Compound	Space group	Case	Method	Result	observed
IrO2	P42/mnm	neutral Ir vacancy, 24-atom cell, Ir-rich	PBEsol	defect formation enthalpy ΔH$_{f}$ 3.10 eV	-
K$_{2}$NO$_{8}$I	I-4m2	-	PBE	average volume per atom 18.3 Å³ per atom	-
PtAuSn$_{2}$	P-3m1	-	r2SCAN	formation enthalpy -0.36 eV/atom	-
orthorhombic platinum silicide(010) surface	Pnma	d$_{slab}$ = 3.6 Å	PBE	vacuum work function 5.03 eV	PtSi (Pnma): work function = 4.97 eV
HfGeSi$_{4}$N$_{8}$	I-4	neutral Ge interstitial, 28 atoms per supercell, pure elements as reference	PBEsol	defect formation enthalpy ΔH$_{f}$ 4.89 eV	-
WSSe	R3m	two-dimensional crystal, thickness of 2 layers	PBE+D3(BJ)	mean nearest-neighbour distance 2.454 Å; thickness d from the bottommost to the topmost atom 9.475 Å; average spacing between neighboring layers 6.213 Å	-
gamma-MoNi$_{3}$(100) surface	-	d$_{slab}$ = 6.2 Å	LDA	γ$_{surf}$ 2.78 J/m^2	-
MgZnSe2	R3m	(11-20) surface, 6.1 Å film	PBEsol+D3	E$_{vac}$ − E$_{CBM}$ 3.26 eV	-